(001) orthorhombic HfAs surface (space group Cmcm), t_film = 17.5 Å by DFT-PBEsol -> density of states within about 0.2 eV of the Fermi level 0.417 states/eV per atom
zinc-blende AlAs (space group F-43m), Cu substituting for Al, 1 in 16 by mBJ (remark: doubtful: the moment doesn't fit the electron count, so bands are partly filled on this k-mesh) -> net spin moment of the cell 0.889 μB, largest spin moment on one atom 0.202 μB
(001) monoclinic Zr2IrZn surface (space group P21/m), t_film = 12.2 Å by DFT-PBEsol -> work function 3.2 eV
(100) tetragonal Ni2Si surface (space group P4/nmm), t_film = 5.1 Å by DFT-PBEsol -> density of states within about 0.2 eV of the Fermi level 0.487 states/eV per atom
orthorhombic Ca3Zn (space group Cmcm) by DFT (r2SCAN) -> lattice constant a 4.028 Å, lattice constant b 13.42 Å, lattice constant c 10.15 Å
monoclinic Mn2Al5Cd7 (space group C2) by TASK -> density of states within about 0.4 eV of the Fermi level 0.372 states/eV per atom, spin polarisation near the Fermi level -15.46 %, largest spin moment on one atom 3.782 μB
(0001) rhombohedral Mg3V2O8 surface (space group R-3m), t_film = 13.7 Å by DFT (r2SCAN) -> calculated band gap 1.5 eV [measured: bulk Mg3V2O8 (Cmce): optical gap 3.85 eV (fundamental absorption boundary, optical absorption)]
MgBe2P2 (space group P-3m1), (10-11) surface, 14.0 Å film by SCAN (remark: doubtful: it includes the strain energy of another functional's geometry) -> surface energy 0.6 J/m²
Mg2ZnGa9 (space group P4/mmm), Al substituting for Ga (site 3 of 4), 1 in 18 by DFT-PBEsol -> density of states within about 0.4 eV of the Fermi level 0.350 states/eV per atom
hexagonal LaH3O3 (space group P63/m), neutral H interstitial, 28-atom cell, from the pure elements by DFT (r2SCAN) -> formation energy 2.0 eV
cubic RhCoZnGa (space group F-43m), neutral Ga_Rh defect, 32-atom cell, μ_i = μ_i(pure element) by SOGGA11 (remark: doubtful) -> formation energy 1.4 eV
monoclinic Sr2AgGe2 (space group C2/m), neutral C_i defect, periodic cell with 30 atoms by DFT (r2SCAN) -> density of states within about 0.4 eV of the Fermi level 0.319 states/eV per atom
cubic VMo (space group Pm-3m) by hybrid DFT (HSE06) (remark: doubtful: it includes the strain energy of another functional's geometry) -> formation energy -0.1 eV per atom
monoclinic Pt4In (space group C2/c), Zn_In defect, 1 out of 6 by DFT-PBEsol (remark: doubtful: it relaxed to a cell whose proportions differ from the given one's by over 8%) -> density of states within about 0.4 eV of the Fermi level 0.637 states/eV per atom
CeRh2B2C (space group I4/mmm), (100) surface, 3.8 Å film by PET-OMat-S (machine-learned potential) -> surface energy 1.7 J/m²
(100) tetragonal Ga2AlNP2 surface (space group I-4m2), t_film = 5.5 Å by hybrid DFT (HSE06) -> calculated smallest direct gap 1.292 eV
(10-10) hexagonal YPtNi surface (space group P-62m), t_film = 5.9 Å by hybrid DFT (HSE06) -> density of states within about 0.2 eV of the Fermi level 0.457 states/eV per atom
orthorhombic RuRh3Al8 (space group Immm) by DFT (r2SCAN) -> mean distance from Rh to its 14 nearest neighbours 2.800 Å
HfTeSe4, Y_Hf defect in a sheet, 25% Y doping by DFT (r2SCAN) -> calculated widest gap near the Fermi level 1.279 eV, calculated gap between filled and empty levels 0.000 eV
rhombohedral Co2Cu3Al2 (space group R3m) by DFT (r2SCAN) -> density of states within about 0.2 eV of the Fermi level 0.499 states/eV per atom, spin polarisation near the Fermi level -37.82 %, largest spin moment on one atom 1.999 μB
Pd3AuSn, (001)-cut slab, ~9 Å thick, indexed on the ordered crystal's axes, outermost Sn replaced by In by hybrid DFT (HSE06) -> density of states within about 0.2 eV of the Fermi level 0.281 states/eV per atom
cubic Ti2Ni (space group Fd-3m), La_Ti defect (14-fold site), 1 out of 16 by DFT (r2SCAN) -> substitution energy 2.0 eV
wurtzite InSb (space group P63mc), Te_In defect, 5.56% Te doping by DFT (r2SCAN) (remark: doubtful: the moment doesn't fit the electron count, so bands are partly filled on this k-mesh) -> net spin moment of the cell 0.750 μB, largest spin moment on one atom 0.207 μB
Cs3Rb2I5, (100) film, about 8 Å thick ({211} on the underlying cubic axes) by DFT-PBEsol -> electron affinity 1.9 eV